Computed values

Q: What does binary-encounter-Bethe (BEB) theory on G0W0 levels//ωB97X-D3(BJ) give for gaseous BeF (name: beryllium monofluoride) (remark: this method missed its lab check)?
A: The peak electron-impact total ionization cross section (TICS) is 3.08 Å².

Task: estimate the RPBE//rev-vdW-DF2 result for the reaction Ru(Me-amd)* + H* → Ru* + HMe-amd* on Al/Ru-terminated RuAl(110) (HMe-amd: N,N'-dimethylacetamidine, Me-amd: N,N'-dimethylacetamidinate) (remark: this method puts whole depositions too far uphill).
Answer: reaction energy for separately adsorbed reactants and products 1.16 eV

Q: What does PBE0-D3(BJ)//ωB97X-D3(BJ) give for the ligand redistribution SnH2(CH3)2(g) + SiH4(g) → SnH3(CH3)(g) + SiH3CH3(g) (remark: not checked against measurements)?
A: The H(products) − H(reactants) at 298 K is -19.2 kJ/mol.

Q: What does DD-r2SCAN give for a vacant O site neighboring a N substitutional on O (Va(O)–N(O)) in β-gallium sesquioxide [C2/m] (O sites: CN = 3 to Ga, d_avg = 1.91 Å, and CN = 4 to Ga, d_avg = 2.01 Å, M = 0 μB (q = +1), 1 μB (q = 0), metastable at q = +1) (remark: one charge is never the lowest (negative U); one vibration describes it poorly; such values missed their lab check)?
A: The Huang–Rhys factor for lattice relaxation after the charge-state change 0 → +1, evaluated in charge state +1 is 100, the ħΩ (charge +1, +1/0 configuration coordinate) is 17 meV and the ħΩ (charge 0, +1/0 configuration coordinate) is 24 meV.

Task: estimate the RPBE on r2SCAN geometries result for Ni diffusion via vacancies in hafnium metal (Hf) [P6_3/mmc] (replacing hafnium, with a hafnium-site vacancy as its partner) (remark: not checked against measurements).
Answer: Em in the (001) plane 0.64 eV, upper bound on the 3D migration barrier 0.73 eV, highest saddle-point energy for solute jumps, relative to the most stable solute–vacancy pair 0.64 eV and solute–vacancy binding enthalpy at 0 K (positive when the pair is bound) 0.11 eV

Task: estimate the rev-vdW-DF2 result for CH2CH2OH on Cl-precovered Ru(0001) (5.9 Cl/nm²) (cell cross-section 1.02 nm^2).
Answer: shortest interfacial C–Ru bond, adsorbate C to surface Ru 2.16 Å, shortest interfacial O–Ru bond, adsorbate O to surface Ru 2.14 Å, internal C-H bond length of the adsorbate 1.10 Å, length of the C–C bond in the adsorbed state 1.51 Å, internal C-O bond length of the adsorbate 1.46 Å and internal O-H bond length of the adsorbate 1.00 Å

Q: What does rev-vdW-DF2 give for substitutional Ag at the Mo site 2.4 Å below the Si-terminated (10-11) surface of hexagonal MoSi2 (remark: this method missed its lab check on pure metals; metastable, as a structure with a displaced host atom lies lower)?
A: The reaction energy ΔE for host + Ag(s) → Ag-substituted host + Mo(s) is 2.73 eV and the E_seg (vs. equivalent site 4.6 Å deep, negative when this site is preferred) is -0.61 eV.

Q: What does transition-state theory on HSE06-D3(BJ)//r2SCAN+rVV10 give for the reaction N-Zr(NMe2)3* + N2H4 → N-Zr(NMe2)2(NHNH2)* + HNMe2 (co-reactant's ligand exchange; following N-H* + Zr(NMe2)4 → N-Zr(NMe2)3* + HNMe2; the grafted Zr is bonded to one NH and one NH2 of the surface) on β-Si3N4(0001) with 6.0 NH2 and 6.0 NH per nm² (1.50 nm² cell) (remark: r2SCAN+rVV10 missed its lab check on barriers)?
A: The lg(k/s⁻¹) for passage over the barrier from the adsorbed state at 100 °C is -0.7, the lg(k/s⁻¹) for passage over the barrier from the adsorbed state at 200 °C is 2.2, the lg(k/s⁻¹) for passage over the barrier from the adsorbed state at 300 °C is 4.1 and the lg(k/s⁻¹) for passage over the barrier from the adsorbed state at 400 °C is 5.4.